DFT results

RPBE//rev-vdW-DF2 run on the reaction Ru(CH2CHCH2)2(cod)* → Ru(CH2CHCH2)(CH2CCH2)(cod)* + H* on Ru(0001) precovered with 7.5 NH per nm², 1.59 nm² cell, cod: 1,5-cyclooctadiene (remark: the layer has a lower arrangement that the search missed; it binds differently on the clean surface) finished: energy of the transition state less that on the clean surface, both relative to the gas = 0.57 eV
optB88-vdW//rev-vdW-DF2 run on decomposition of surface-bound (CH₃)₂NNH₂ to surface-bound CH₃N(CH₂)NH₂ and H on Mo(110) with 10.7 coadsorbed F atoms per nm², surface cell area 1.12 nm² (remark: the same calculation in rev-vdW-DF2 missed its lab check on clean surfaces' barriers; the layer has a lower arrangement that the search missed; the barrier may be too high, as the path starts above the reactants' lowest state; the layer rearranges into a higher form than its reference, and a lower one may exist) finished: energy of the transition state less that on the clean surface, both relative to the gas = -0.01 eV
r2SCAN+rVV10//rev-vdW-DF2 run on the reaction SiCl4* → SiCl3* + Cl* on Co/Si-terminated CoSi(100) precovered with 0.6 iPr-dad per nm², 1.56 nm² cell, iPr-dad: 1,4-diisopropyl-1,4-diazabutadiene (remark: the same calculation in rev-vdW-DF2 missed its lab check on clean surfaces' barriers; DFT didn't follow the whole path; the slab's lower magnetic state isn't used; the clean surface's cell may differ in width) finished: energy of the transition state less that on the clean surface, both relative to the gas = -0.37 eV
optB88-vdW//rev-vdW-DF2 run on transfer of one hydrogen atom from HCHO* to the surface, leaving HCO*, on Rh(111) initially covered with 1.9 EtCp groups/nm², surface cell area 1.57 nm² (remark: the same calculation in rev-vdW-DF2 missed its lab check on clean surfaces' barriers; the clean surface's cell may differ in width) finished: energy of the transition state less that on the clean surface, both relative to the gas = 0.04 eV
r2SCAN+rVV10//rev-vdW-DF2 run on reaction Ni(CH2CHCH2)(Cp)* → Ni(cyclo[CCHCHCHCH])(CH2CHCH2)* + H* on Ni/Si-terminated NiSi(111) precovered with 1.7 CH2CHCH2 per nm², surface cell area 1.16 nm² (remark: the same calculation in rev-vdW-DF2 missed its lab check on clean surfaces' barriers; the barrier may be far too high, as the path may not begin at the reactant's lowest pose; it binds differently on the clean surface) finished: energy of the transition state less that on the clean surface, both relative to the gas = -0.15 eV
optB88-vdW//rev-vdW-DF2 run on Ir(acac)3* -> Ir(acac)2* + acac* on Ir(211), acac precoverage 1.1 per nm², 1.82 nm² cell, acac: acetylacetonate (remark: the same calculation in rev-vdW-DF2 missed its lab check on clean surfaces' barriers; DFT didn't follow the whole path; the clean surface's value is doubtful; it binds differently on the clean surface) finished: energy of the transition state less that on the clean surface, both relative to the gas = 0.37 eV
r2SCAN+rVV10//rev-vdW-DF2 run on the reaction Co(EtCp)2* → Co(EtCp)* + (EtCp)* on Si-terminated CoSi2(111) precovered with 8.1 H per nm², 1.49 nm² cell (remark: the same calculation in rev-vdW-DF2 missed its lab check on clean surfaces' barriers; the layer has a lower arrangement that the search missed; the saddle is mainly another motion than the bond's breaking; it binds differently on the clean surface; the clean surface's value is doubtful) finished: energy of the transition state less that on the clean surface, both relative to the gas = -0.17 eV
RPBE//rev-vdW-DF2 run on reaction Mo((CH3)3CN)2(N(CH3)2)2* → Mo((CH3)3CN)2(N(CH3)2)* + N(CH3)2* on Si-terminated tetragonal MoSi2(112) precovered with 4.8 Cl per nm², surface cell area 1.65 nm² (remark: the surface itself rearranges; the layer rearranges into a higher form than its reference, and a lower one may exist; the clean surface was searched harder than the layer; it binds differently on the clean surface) finished: energy of the transition state less that on the clean surface, both relative to the gas = 4.04 eV